First-principles data

The initial uptake of MoCl5 after the inhibitor (dimethylamino)trimethylsilane (100 Pa; a full layer wherever it stays) on W native oxide (a-WO3 model, OH coverage 4.1 nm⁻²) versus a-SiO2 (OH coverage 4.1 nm⁻²) (precursor at 10 Pa) was studied in transition-state theory on optB88-vdW//r2SCAN+rVV10 (no better than guessing on published processes) (remark: r2SCAN+rVV10 missed its lab check on sticking probabilities; first steps on ideal surfaces, not a film's selectivity; one patch of a glass that a learned potential made; the limits are for a further step that takes 1 s or no time; the slab has a lower form; this approach missed its lab check on selectivity; uptake on oxidised W may be too high), where its log₁₀ of uptake rate on oxidized W over SiO2 (lower limit, 250 °C) equals -0.7 and its upper estimate of the log10 relative uptake rate, surface-oxidized W versus SiO2, at 250 °C equals 2.3.